{"compound": "the reactant complex of the gas-phase protolysis BCl3 + NH3 → BCl2NH2 + HCl", "system": "singlet", "method": "PBE0-D3(BJ)//ωB97X-D3(BJ)", "remark": "not checked against measurements", "enthalpy at 298 K with respect to the infinitely separated reactants [kJ mol⁻¹]": -106.0}
{"compound": "reactant adduct of the vapor-phase abstraction step RuCl4 + H → RuCl3 + HCl", "system": "doublet", "method": "PW6B95-D3(BJ)//ωB97X-D3(BJ)", "remark": "not checked against measurements; a ground state's spin is unsure; spin-contaminated", "enthalpy at 298 K with respect to the infinitely separated reactants [kJ mol⁻¹]": -136.8}
{"compound": "product complex of the gas-phase ligand exchange Ti(N(CH3)2)4 + AlH3 → TiH(N(CH3)2)3 + AlH2(N(CH3)2)", "system": "singlet", "method": "ωB97M-V//ωB97X-D3(BJ)", "remark": "not checked against measurements", "enthalpy at 298 K with respect to the infinitely separated reactants [kJ mol⁻¹]": -152.6}
{"compound": "exit-channel complex of the gas-phase WF6 + H → WF5 + HF abstraction", "system": "doublet", "method": "PW6B95-D3(BJ)//ωB97X-D3(BJ)", "remark": "not checked against measurements; strong spin-orbit coupling is left out", "enthalpy at 298 K with respect to the infinitely separated reactants [kJ mol⁻¹]": -110.7}
{"compound": "intermediate formed when Hf(CH3O)4 undergoes gas-phase ligand exchange with BH3 to yield HfH(CH3O)3 and BH2OCH3", "system": "singlet, with both the old and the new bonds", "method": "PW6B95-D3(BJ)//ωB97X-D3(BJ)", "remark": "not checked against measurements", "enthalpy at 298 K with respect to the infinitely separated reactants [kJ mol⁻¹]": -136.9}
{"compound": "product complex of the gas-phase protolysis Al(N(CH3)2)3 + HCl → Al(N(CH3)2)2Cl + HN(CH3)2", "system": "singlet", "method": "PBE0-D3(BJ)//ωB97X-D3(BJ)", "remark": "not checked against measurements", "enthalpy at 298 K with respect to the infinitely separated reactants [kJ mol⁻¹]": -209.8}
{"compound": "reactant-complex minimum on the gas-phase potential energy surface for MoOF4 + C6H5OH → MoO(OC6H5)F3 + HF", "system": "singlet; second reactant: a molecular model of a phenolic hydroxyl; surface modeled: an oxidised carbon mask, or a resist", "method": "PBE0-D3(BJ)//ωB97X-D3(BJ)", "remark": "not checked against measurements", "enthalpy at 298 K with respect to the infinitely separated reactants [kJ mol⁻¹]": -52.5}
{"compound": "the reactant complex of the gas-phase protolysis Cu(Me-amd) + HCl → CuCl + HMe-amd", "system": "singlet; HMe-amd: N,N'-dimethylacetamidine, Me-amd: N,N'-dimethylacetamidinate", "method": "r²SCAN-D4//ωB97X-D3(BJ)", "remark": "not checked against measurements", "enthalpy at 298 K with respect to the infinitely separated reactants [kJ mol⁻¹]": -77.6}